First-principles data

Q: What does HSE06 + spin-orbit coupling give for n-type carriers in ordered MoTe1.5Se0.5 (#156)?
A: The 300 K Seebeck coefficient when doped to 1e+18 carriers per cubic centimeter is -503 uV/K, the 300 K Seebeck coefficient when doped to 1e+19 carriers per cubic centimeter is -310 uV/K, the 300 K Seebeck coefficient when doped to 1e+20 carriers per cubic centimeter is -158 uV/K and the 300 K Seebeck coefficient when doped to 1e+21 carriers per cubic centimeter is -61 uV/K.

Task: estimate the HSE06 + spin-orbit coupling result for holes in MgCdSe2 (P-4m2).
Answer: 300 K Seebeck coefficient when doped to 1e+18 carriers per cubic centimeter 524 uV/K, 300 K Seebeck coefficient when doped to 1e+19 carriers per cubic centimeter 333 uV/K, 300 K Seebeck coefficient when doped to 1e+20 carriers per cubic centimeter 168 uV/K and 300 K Seebeck coefficient when doped to 1e+21 carriers per cubic centimeter 58 uV/K